Nb-substituted 2H-WSe2 (P63/mmc, 3.12% of W replaced, N_Nb = 5.0×10²⁰ cm⁻³) (layered bulk, periodic dopants (q = 0), undoped r2SCAN+rVV10 cell, w/o SOC) was studied in TASK on r²SCAN+rVV10 geometries (remark: not checked against measurements; the sampled k-points may miss some valleys), where its penetration of the Fermi level into the valence band equals 0.234 eV and its distance of the Fermi level below the bottom of the conduction band equals 1.591 eV.
Within HSE06 on r²SCAN geometries, In-site-doped InAs (F-43m) with 5.6×10²⁰ Mg atoms per cm³ (3.12% of that sublattice) (neutral dopants in a periodic supercell, lattice constants fixed at the undoped r2SCAN+rVV10 values, without SOC) (remark: not checked against measurements) is found to have a penetration of the Fermi level into the valence band of the impurity-free host with as many holes in a uniform negative background of 0.193 eV.
Si3Ge:Ga (P-4m2, 4.17% of Si sites, [Ga] = 1.5×10²¹ cm⁻³) (ordered alloy, periodic array of neutral dopants, site beside 2 Si and 2 Ge, at the undoped r2SCAN lattice, site symmetry mm2, no spin-orbit coupling) was studied in TASK on r²SCAN geometries (remark: not checked against measurements; another form is close in energy, and other methods may prefer it), where its penetration of the Fermi level into the valence band of the impurity-free host with as many holes in a uniform negative background equals 0.478 eV.
heavily Al-doped Si3Ge (P-4m2) with 6.25% substitution on the Ge sublattice (7.5×10²⁰ cm⁻³) (neutral dopants arranged periodically in an ordered alloy, fixed undoped r2SCAN cell, without spin-orbit interaction) was studied in DFT (r2SCAN) (remark: not checked against measurements), where its penetration of the Fermi level into the valence band equals 0.270 eV and its distance of the Fermi level below the bottom of the conduction band equals 0.800 eV.
Within TASK on r²SCAN geometries, 4.5×10²⁰ cm⁻³ B-doped SiC (polytype 3C, F-43m, Si-site dopant fraction 0.926%) (non-SOC calculation, ordered array of neutral impurities, host at its undoped r2SCAN lattice constants) (remark: not checked against measurements) is found to have a penetration of the Fermi level into the valence band of the impurity-free host with as many holes in a uniform negative background of 0.068 eV.
Within LAK on r²SCAN geometries, B-doped Ge (Fd-3m, 3.4×10²⁰ cm⁻³, 0.781 at.% substitutional B) (neutral dopants in a periodic supercell, undoped r2SCAN lattice parameters, without SOC, CBM taken at L) (remark: not checked against measurements) is found to have a penetration of the Fermi level into the valence band of 0.206 eV and a distance of the Fermi level below the bottom of the conduction band of 0.942 eV.
Within LAK on r²SCAN geometries, Al-doped Ge (Fd-3m, 3.4×10²⁰ cm⁻³, 0.781 at.% substitutional Al) (neutral dopants in a periodic supercell, undoped r2SCAN lattice parameters, without SOC, CBM taken at L) (remark: not checked against measurements) is found to have a penetration of the Fermi level into the valence band of 0.205 eV and a distance of the Fermi level below the bottom of the conduction band of 0.942 eV.
Within TASK on r²SCAN+rVV10 geometries, Nb-doped 2H-MoTe2 (P63/mmc, 12.5% of Mo sites substituted, 1.6×10²¹ cm⁻³) (layered bulk, periodic dopants (q = 0), undoped r2SCAN+rVV10 cell, w/o SOC) (remark: not checked against measurements) is found to have a distance of the Fermi level below the top of the valence band when as many holes are added to the undoped host's rigid bands of 0.224 eV and a Fermi-level density of states N(EF) for the same number of holes in rigid host bands of 1.6e+22 per eV per cm³.
2H-WS2 (P63/mmc) with Nb on 3.12% of the W sites (5.7×10²⁰ cm⁻³) (bulk layered crystal, periodic array of neutral dopants, at the undoped r2SCAN+rVV10 lattice, no spin-orbit coupling) was studied in LAK on r²SCAN+rVV10 geometries (remark: not checked against measurements), where its penetration of the Fermi level into the valence band equals 0.339 eV and its distance of the Fermi level below the bottom of the conduction band equals 1.493 eV.
Within TASK on r²SCAN geometries, InP (F-43m) with Cd on 1.56% of the In sites (3.1×10²⁰ cm⁻³) (periodic array of neutral dopants, at the undoped r2SCAN+rVV10 lattice, no spin-orbit coupling) (remark: not checked against measurements) is found to have a penetration of the Fermi level into the valence band of 0.112 eV and a distance of the Fermi level below the bottom of the conduction band of 1.898 eV.
Al-doped Si (Fd-3m, 3.9×10²⁰ cm⁻³, 0.781 at.% substitutional Al) (non-SOC calculation, ordered array of neutral impurities, host at its undoped r2SCAN lattice constants) was studied in TASK on r²SCAN geometries (remark: not checked against measurements), where its penetration of the Fermi level into the valence band equals 0.179 eV and its distance of the Fermi level below the bottom of the conduction band equals 1.148 eV.
Within r²SCAN on r²SCAN+rVV10 geometries, Ta-substituted 2H-MoTe2 (P63/mmc, 3.12% of Mo replaced, N_Ta = 4.1×10²⁰ cm⁻³) (layered bulk, periodic dopants (q = 0), undoped r2SCAN+rVV10 cell, w/o SOC) (remark: not checked against measurements; the sampled k-points may miss some valleys) is found to have a penetration of the Fermi level into the valence band of the impurity-free host with as many holes in a uniform negative background of 0.120 eV.
Within LAK on r²SCAN geometries, cubic SiC (3C, F-43m) with 6.25% of the silicon atoms replaced by gallium (3.0×10²¹ cm⁻³) (non-SOC calculation, ordered array of neutral impurities, host at its undoped r2SCAN lattice constants) (remark: not checked against measurements) is found to have a distance of the Fermi level below the top of the valence band when as many holes are added to the undoped host's rigid bands of 0.267 eV and a Fermi-level density of states N(EF) for the same number of holes in rigid host bands of 1.6e+22 per eV per cm³.
B-doped 4H-SiC (P6₃mc, 1.3×10²¹ cm⁻³, 2.78% of Si sites substituted) (neutral dopant in a periodic supercell, hexagonal site with 4 C neighbors, undoped r2SCAN lattice parameters, 3m site symmetry, without SOC) was studied in LAK on r²SCAN geometries (remark: not checked against measurements; another form is close in energy, and other methods may prefer it), where its distance of the Fermi level below the top of the valence band when as many holes are added to the undoped host's rigid bands equals 0.200 eV and its Fermi-level density of states N(EF) for the same number of holes in rigid host bands equals 1e+22 per eV per cm³.
Within r²SCAN on r²SCAN+rVV10 geometries, P-substituted 2H-WS2 (P63/mmc, 2.08% of S replaced, N_P = 7.7×10²⁰ cm⁻³) (layered bulk, periodic dopants (q = 0), undoped r2SCAN+rVV10 cell, w/o SOC) (remark: not checked against measurements) is found to have a distance of the Fermi level below the top of the valence band when as many holes are added to the undoped host's rigid bands of 0.424 eV and a Fermi-level density of states N(EF) for the same number of holes in rigid host bands of 3.1e+21 per eV per cm³.
Al-doped 4H-SiC (P6₃mc, 1.3×10²¹ cm⁻³, 2.78% of Si sites substituted) (neutral dopant in a periodic supercell, hexagonal site with 4 C neighbors, undoped r2SCAN lattice parameters, 3m site symmetry, without SOC) was studied in TASK on r²SCAN geometries (remark: not checked against measurements; another form is close in energy, and other methods may prefer it), where its penetration of the Fermi level into the valence band of the impurity-free host with as many holes in a uniform negative background equals 0.203 eV.